Computed values

| compound | space group | case | functional | remark | highest optical phonon frequency at Γ [1/cm] |
|---|---|---|---|---|---|
| PtTe5 | Cmmm | - | optPBE-vdW | without LO-TO splitting | 152 |
| GaCa3N3 | P4/mmm | - | HSE06 | without LO-TO splitting | 849 |
| SnCa2F8 | C2/m | on the lattice of Sr2SnF8 | PBEsol | without LO-TO splitting | 545 |
| VNO2F6 | Cmmm | at 2 GPa | optPBE-vdW | without LO-TO splitting | 2422 |
| CaSr2O3 | P-3m1 | -1% biaxial strain in the (0001) plane | PBEsol | without LO-TO splitting | 476 |
| ordered Cd0.5Mg0.5Se0.25S0.75 | C2 | - | r2SCAN | without LO-TO splitting | 347 |
| Ge4RuP4 | P1 | +3% biaxial strain in the (001) plane, other dimensions held | PBEsol | without LO-TO splitting | 386 |
| CaScZn4 | Pmmm | -2% biaxial strain in the (001) plane | HSE06 | without LO-TO splitting | 240 |
| Au2Mg3 | R-3m | on the lattice of Au2Ag3 | PBEsol | without LO-TO splitting | 275 |
| HgBe3Te4 | P-43m | - | GFN1-xTB (tight binding) | without LO-TO splitting | 621 |
| Al5NiLa3 | P-62m | - | HSE06 | without LO-TO splitting | 266 |
| TiMoS2Te2 | P3m1 | - | r2SCAN+D3(BJ) | without LO-TO splitting | 402 |